First-principles data

| crystal | case | method | remark | result |
|---|---|---|---|---|
| gas-phase reaction Ge(SiMe3)Cl3 → GeCl3 + SiMe3 | - | a collision-limit estimate on PBE0-D3(BJ) | not checked against measurements | upper bound on log10(k∞/s⁻¹) at 200 °C -15.8; upper bound on log10(k∞/s⁻¹) at 300 °C -9.6; upper bound on log10(k∞/s⁻¹) at 400 °C -5.3 |
| alpha-cristobalite SiO2 (101) surface, single silanol coverage 4.9 /nm² | reaction O-SiH(NMe2)2* + N2O → O-Si(NMe2)2(OH)* + N2 (oxidant's insertion; following O-H* + SiH(NMe2)3 → O-SiH(NMe2)2* + HNMe2; the grafted Si is bonded to one O of the surface), cell cross-section 1.63 nm² parallel to the surface | RPBE//r2SCAN+rVV10 | not checked against measurements | E_ads of the unreacted molecule (negative = bound) 0.15 eV; reaction energy ΔE, separated reactants → separated products -3.64 eV; ΔE_rxn from the separated reactants to the separated products, at the most favourable site found -3.70 eV; energy of reaction from isolated reactants to adsorbed products, before any product desorbs -3.54 eV; energy of desorption of the gaseous product -0.09 eV |